Computed values

r²SCAN + SOC predicts that Pt2CuAl (space group P4/mmm) (r2SCAN structure) has a mean Fermi velocity of 7.21 ×10⁵ m/s. rev-vdW-DF2 predicts that the surface reaction CO2* → CO* + O* on the Si-terminated MnP-type RhSi(011) surface (axes b < a < c) (remark: this method missed its lab check) has an activation barrier from the adsorbed reactant of 0.64 eV and an energy of the transition state relative to the gas-phase reactant of -0.12 eV. r²SCAN molecular dynamics predicts that one impact of a neutral 5 eV H atom on rearranged form of amorphous SiO2 with F (incident along the normal, on a line that passes 0.56 Å from F 1.4 Å below the top and 0.92 Å from Si 2.3 Å below the top, slab at 0 K) (remark: not checked against measurements; one trajectory, not a mean; a learned potential made the glass) has a kinetic energy of the reflected H of 3.57 eV, a share of its energy that the reflected H keeps of 71.4 %, an exit angle of the reflected H (from the normal) of 46 degrees and a scattering angle of the reflected H (from its incident direction) of 134 degrees. r²SCAN+rVV10 gives GeCl4 adsorbed on the clean TiN(100) surface (undissociated, 0.86 molecules/nm²) (remark: partly dissociated, with a bond stretched by over 18%) a net Bader charge on the adsorbate of -1.49 e and a work function change on adsorption of 1.25 eV. RPBE-D3//r²SCAN+rVV10 gives NF3/Ge(100)-(2×1)-Cl (one Cl bonded to each dimer atom) (coverage 0.78 per nm², reacted: split into NF2 (on Ge) and F (on Ge), 1 F-N bond opened) (remark: not checked against measurements; other products may be lower) a reactive adsorption energy from the gas (negative if exothermic) of -0.72 eV. HSE06 predicts that H_{i} in sapphire (Al2O3) (q = -1) has a distance from H to Al (the 2 nearest Al) of 1.65 Å, a stretching force constant between H and Al (the 2 nearest Al) of 4.7 eV/Å², a distance from H to O (the 6 nearest O) of 2.12 Å and a stretching force constant between H and O (the 6 nearest O) of 4.5 eV/Å². RPBE//rev-vdW-DF2 predicts that CoP2 (space group P21/c) (remark: not checked against measurements) has an energy of formation (from solid Co and black phosphorus) of -0.52 eV per atom. LAK on r²SCAN geometries gives an O atom (bonded to 2 In and 1 Ga at 1.85 to 2.25 Å) in amorphous indium gallium oxide with an atomic In:Ga ratio of 1:1 (sample 1, generated by quenching, no defect introduced) (remark: such values missed their lab check; a learned potential made the glass) a quadrupole coupling C_Q of ¹⁷O of -4.78 MHz.